Simulation summary

[r2SCAN ΔSCF on r2SCAN+rVV10 geometries] pristine (101) facet of anatase TiO2, C atom (bonded to H, N and C; one of 2 alike) of intact adsorbed pyridine, at a coverage of 0.86/nm²: core-level C 1s binding energy (from the vacuum level of the adsorbate-free surface, calibrated to one measured line) = 291.35 eV
[HSE06 ΔSCF on r2SCAN+rVV10 geometries] bare (-111) surface of monoclinic ZrO2, C atom (in C12H10Co2O6; bonded to 3 C and Co) of reacted dicobalt hexacarbonyl tert-butylacetylene (rearranged), at a coverage of 0.75/nm² (remark: its lab check passed, but had no case like this; other products may be lower): core-level C 1s binding energy (from the vacuum level of the adsorbate-free surface, calibrated to one measured line) = 290.25 eV
[PBEsol ΔSCF on r2SCAN+rVV10 geometries] bare (100) face of diamond, reconstructed 2×1 with symmetric dimers, surface C atom (bonded to 3 C, and to C of the adsorbate; 0.1 Å above the adsorbate-free surface's top heavy atom) beside reacted Hf(NMe2)4 (split into C8H23HfN4 (on C) and H (on C)), at a coverage of 0.99/nm² (remark: its lab check passed, but had no case like this; other products may be lower): core-level C 1s binding energy (from the vacuum level of the adsorbate-free surface, calibrated to one measured line) = 290.84 eV, core-level C 1s binding-energy shift (relative to the substrate's own line) = -0.22 eV
[r2SCAN ΔSCF on r2SCAN+rVV10 geometries] (-111) face of monoclinic-phase HfO2 hydroxylated to 2.3 terminal and 2.3 bridging OH nm⁻² with 2.3 coadsorbed H2O nm⁻², C atom (in C8H25N4Sn; bonded to 3 H and N; C-N 1.45 Å; one of 6 alike) of reacted Sn(NMe2)4 (turned into C8H25N4Sn (with H from the slab, on Hf and O)), at a coverage of 0.76/nm² (remark: its lab check passed, but had no case like this; other products may be lower): core-level C 1s binding energy (from the vacuum level of the adsorbate-free surface, calibrated to one measured line) = 290.21 eV
[HSE06 ΔSCF on r2SCAN+rVV10 geometries] (101)-oriented α-cristobalite SiO2 with a single-silanol surface concentration of 4.9 × 10¹⁴ cm⁻², C atom (in C6H16HfN2O; bonded to 3 H and C; one of 2 alike) of the adsorbed product of the step O-Hf(NEtMe)3* + O → O-HfO(NEtMe)2* + NEtMe (earlier: Hf(NEtMe)4 binds at O-H and loses NEtMe as HNEtMe), at a coverage of 0.61/nm² (remark: its lab check passed, but had no case like this; the product may have lower forms): core-level C 1s binding energy (from the vacuum level of the adsorbate-free surface, calibrated to one measured line) = 290.30 eV
[HSE06 ΔSCF on r2SCAN+rVV10 geometries] bare a-Al2O3, C atom (in C2H6In; bonded to 3 H and In; one of 2 alike) of reacted InMe3 (split into C2H6In (on O) and CH3 (on Al)), at a coverage of 0.90/nm² (remark: its lab check passed, but had no case like this; one small patch, and a learned potential made the glass; other products may be lower): core-level C 1s binding energy (from the vacuum level of the adsorbate-free surface, calibrated to one measured line) = 289.43 eV
[PBEsol ΔSCF on r2SCAN+rVV10 geometries] Ge(100)-(2×1) with every dimer capped by one OH and one H, the OH groups aligned on one side of the row, C atom (in C9H17N2Zr; bonded to H, 2 C and Zr; one of 5 alike) of the adsorbed product of the step O-H* + ZrCp(NMe2)3 → O-Zr(C5H5)(NMe2)2* + HNMe2, at a coverage of 0.78/nm² (remark: its lab check passed, but had no case like this; the product may have lower forms): core-level C 1s binding energy (from the vacuum level of the adsorbate-free surface, calibrated to one measured line) = 289.40 eV
[r2SCAN ΔSCF on r2SCAN+rVV10 geometries] clean Pd(111), C atom (in C2H5; bonded to 3 H and C; one of 2 alike) of reacted GaEt3 (split into C2H5Ga (on Pd) and 2 × C2H5 (on Pd)), at a coverage of 0.95/nm² (remark: its lab check passed, but had no case like this; other products may be lower): core-level C 1s binding energy (from the Fermi level, calibrated to one measured line) = 283.97 eV
[r2SCAN ΔSCF on r2SCAN+rVV10 geometries] Ru(0001) slab with H adatoms in threefold fcc sites at full monolayer coverage, C atom (in a molecule with no bond to the surface; bonded to H, O and 2 C) of intact adsorbed AlMe2(OiPr), at a coverage of 0.99/nm² (remark: its lab check passed, but had no case like this; at best metastable, as a reacted form is lower): core-level C 1s binding energy (from the Fermi level, calibrated to one measured line) = 285.26 eV
[HSE06 ΔSCF on r2SCAN+rVV10 geometries] F-covered Si(100)-p(2×1) with all dimers doubly occupied (one F per dimer Si), C atom (in C5H2F6O2; bonded to 3 F and C; C-F 1.33 to 1.36 Å, C-C 1.54 Å) of reacted hexafluoroacetylacetone (enol) (inserted into a surface Si-Si bond), at a coverage of 0.85/nm² (remark: its lab check passed, but had no case like this; other products may be lower): core-level C 1s binding energy (from the vacuum level of the adsorbate-free surface, calibrated to one measured line) = 298.06 eV
[PBEsol ΔSCF on r2SCAN+rVV10 geometries] hydroxylated w-ZnO(0001) with a bridging OH coverage of 5.6 nm⁻², C atom (in C2H5Zn; bonded to 3 H and C) of reacted ZnEt2 (split into C2H5Zn (on O) and C2H5 (on Zn)), at a coverage of 0.92/nm² (remark: its lab check passed, but had no case like this; the slab has an unscreened polarization field; the slab's own field lowers the top's lines by roughly 0.2 eV against the substrate's; other products may be lower): core-level C 1s binding energy (from the vacuum level of the adsorbate-free surface, calibrated to one measured line) = 288.18 eV
[HSE06 ΔSCF on r2SCAN+rVV10 geometries] β-Si3N4 (0001) facet functionalized with OH at 6.0/nm² and NH at 6.0/nm², C atom (bonded to H, 2 C and Mg; one of 10 alike) of intact adsorbed MgCp2, at a coverage of 0.67/nm² (remark: its lab check passed, but had no case like this; the surface is metastable, as it has a lower form): core-level C 1s binding energy (from the vacuum level of the adsorbate-free surface, calibrated to one measured line) = 288.91 eV
[PBEsol ΔSCF on r2SCAN+rVV10 geometries] clean Rh(111), C atom (in C2H6Al; bonded to 3 H and Al, and to Rh of the surface) of the adsorbed product of the step AlMe3 → AlMe2* + Me*, at a coverage of 1.01/nm² (remark: its lab check passed, but had no case like this; the product may have lower forms): core-level C 1s binding energy (from the Fermi level, calibrated to one measured line) = 283.63 eV
[HSE06 ΔSCF on r2SCAN+rVV10 geometries] bare Cu2O(111), C atom (in C8H21N2Si; bonded to 3 H and C; one of 5 alike) of reacted SiH2(NHtBu)2 (split into C8H21N2Si (on Cu and O) and OH (with O from the slab, with no bond to the surface)), coverage 0.81 per nm² (remark: its lab check passed, but had no case like this; another termination may be more stable; the surface is metastable, as it has a lower form; includes a rearrangement of the slab; other products may be lower): core-level C 1s binding energy (from the vacuum level of the adsorbate-free surface, calibrated to one measured line) = 289.80 eV
[r2SCAN ΔSCF on r2SCAN+rVV10 geometries] Si0.5Ge0.5(100)-(2×1):H with one H per dimer atom, C atom (in C4H12NSi; bonded to 3 H and C; one of 2 alike) of the adsorbed product of the step Si-H* + SiH2(NEt2)2 → Si-SiH2(NEt2)* + HNEt2, at a coverage of 0.82/nm² (remark: its lab check passed, but had no case like this; one random arrangement of the alloy; the product may have lower forms): core-level C 1s binding energy (from the vacuum level of the adsorbate-free surface, calibrated to one measured line) = 289.42 eV
[RPBE ΔSCF on r2SCAN+rVV10 geometries] clean Ir(111), C atom (in CO; bonded to O, and to Ir of the surface) of the adsorbed product of the step Ni(CO)4 → Ni(CO)3* + CO*, at a coverage of 0.98/nm² (remark: its lab check passed, but had no case like this; the product may have lower forms): core-level C 1s binding energy (from the Fermi level, calibrated to one measured line) = 285.93 eV